{"compound": "Ba₄PBiO", "space_group": "I4mm", "method": "hybrid DFT (HSE06)", "ΔEf [eV atom⁻¹]": -1.60}
{"compound": "NbAl₃O₇", "space_group": "Pnma", "method": "DFT (r2SCAN)", "remark": "doubtful", "electron band mass [m₀]": 2.80}
{"compound": "Ba5Ga6", "space_group": "P-6m2", "method": "hybrid DFT (HSE06)", "C33 [GPa]": 56.39, "C44 [GPa]": 17.24, "Poisson's ratio from the Hill-averaged bulk and shear moduli": 0.223, "polycrystalline longitudinal sound velocity [km/s]": 3.213, "transverse elastic wave velocity in the polycrystal [km/s]": 1.920, "elastic-constant Debye temperature TD [K]": 201.0}
{"compound": "NiNa₂H₄", "space_group": "I4/mmm", "method": "hybrid DFT (HSE06)", "compression modulus [GPa]": 39}
{"compound": "stannite ZnCu₂SiTe₄", "method": "vdW-DF3-opt2", "computed energy band gap [eV]": 0.25, "expt.": "band gap = 1.47 eV (stannite, 300 K, direct)"}
{"compound": "Mn₄VTi", "space_group": "P3̄m1", "method": "DFT (r2SCAN)", "remark": "doubtful: it includes the strain energy of another functional's geometry", "ΔEf [eV atom⁻¹]": 0.06}
{"compound": "ZnAg₂SiTe₄", "space_group": "I4̄2m", "method": "DFT (r2SCAN)", "volume [Å3/atom]": 29.9}
{"compound": "ZnCdMg₂Te₄", "space_group": "Cm", "system": "-1.5% uniaxial strain along [001], other dimensions held", "method": "DFT (PBEsol)", "electron band mass [m₀]": 0.13}
{"compound": "Pt3PdTe8", "space_group": "R-3m", "system": "on the lattice of Pt3PdSe8", "method": "rev-vdW-DF2", "DOS near EF (about ±0.4 eV) [states/eV per atom]": 0.431}
{"compound": "Na₂GeN₂", "space_group": "C2/m", "method": "sX-LDA", "computed minimum vertical band gap [eV]": 1.203}
{"compound": "VSiC₂", "space_group": "P3m1", "system": "+1% uniaxial strain along [11-20], other dimensions held", "method": "DFT (r2SCAN)", "computed energy band gap [eV]": 0.00}
{"compound": "Zn₂CdSeTe₂", "space_group": "P3m1", "method": "Stillinger-Weber (force field)", "volume [Å3/atom]": 28.0}
{"compound": "Zr₂N₂Te", "space_group": "P3̄m1", "system": "+1.5% uniaxial strain along [11-20]", "method": "r2SCAN-L", "DOS near EF (about ±0.2 eV) [states/eV per atom]": 0.111}
{"compound": "InAl6P2As5", "space_group": "Imm2", "system": "on the lattice of GaAl6P2As5", "method": "DFT (PBEsol)", "orientationally averaged effective hole mass (harmonic average) [m₀]": 0.287}
{"compound": "Pb₃GaMn₄", "space_group": "R3", "method": "DFT (r2SCAN)", "magnetic moment per atom [μB per atom]": 1.94}
{"compound": "CoKC₄O₄", "space_group": "I4̄", "method": "hybrid DFT (HSE06)", "ΔEf [eV atom⁻¹]": -0.78}